When an ordered monolayer of the phosphonic acid C11H26NO3P (R-PO(OH)2 → RPO3H* + ½ H2, R = 11-aminoundecyl) on bare Mo(110) (4.09 molecules per nm², 2 per cell) is calculated with BEEF-vdW on rev-vdW-DF2 geometries (remark: not checked against measurements), the reaction energy per molecule (from the uncoated surface and the gas, negative if favourable) is -3.08 eV and the work function of the uncoated surface is 4.80 eV.

When an ordered monolayer of the phosphonic acid C6H7O3P (R-PO(OH)2 → RPO3H* + H*, R = phenyl, H* on a surface anion) on bare rutile GeO2(110) (3.74 molecules per nm², 2 per cell) is calculated with rev-vdW-DF2 (remark: not checked against measurements; sensitive to the slab's thickness; a proton has passed between the heads, so the equation gives their average form), the reaction energy per molecule (from the uncoated surface and the gas, negative if favourable) is -2.82 eV and the reaction energy per area (from the uncoated surface and the gas, negative if favourable) is -10.5 eV/nm².

When an ordered monolayer of the carboxylic acid C3H6O2 (R-COOH → RCOO* + ½ H2, R = ethyl) on bare Pt(111) surface (5 molecules per nm², 1 per cell) is calculated with optB88-vdW on rev-vdW-DF2 geometries (remark: not checked against measurements), the reaction energy per molecule (from the uncoated surface and the gas, negative if favourable) is -0.58 eV.

When an ordered monolayer of the amine C4H11N (R-NH2 → RNH2*, R = butyl) on bare Au(111) surface (4.58 molecules per nm², 1 per cell) is calculated with r2SCAN+rVV10 on rev-vdW-DF2 geometries (remark: not checked against measurements; without the herringbone reconstruction), the reaction energy per molecule (from the uncoated surface and the gas, negative if favourable) is -0.81 eV and the work function of the uncoated surface is 5.25 eV.